When a Si atom (bonded to 3 Si at 2.31 to 2.33 Å; 0.0 Å from the defect's centre; 1.0 Å into the Si from the interface) at a Si dangling bond (backed by three Si, a centre of the Pb family) (charge +1; 1.0 Å into the Si from the interface) in a stack of SiO2 on Si(110) is calculated with hybrid DFT (HSE06) (remark: one small model of the interface), the intrinsic-atomic-orbital (IAO) charge of Si (ground state) is 0.15 e.